First-principles data

* MgCdF₄ [P4/mmm], neutral Cd-on-Mg antisite (CdMg), 24-atom cell, from the pure elements: GGA-PBEsol defect formation energy 3.72 eV
* HfZr₃O₈ [I4̄2m], neutral Zr-site vacancy (VZr) (site 1 of 2), 24-atom cell, from the pure elements: MACE-MPA-0 (machine-learned potential) defect formation energy 15.19 eV
* TiCo2Mn [Fm-3m], neutral Ti-on-Mn antisite, 32-atom cell, from the pure elements: PET-OMat-S (machine-learned potential) defect formation energy -0.46 eV
* KLaTe2 [R-3m], neutral Te vacancy, 28-atom cell, from the pure elements: GGA-PBE defect formation energy 3.89 eV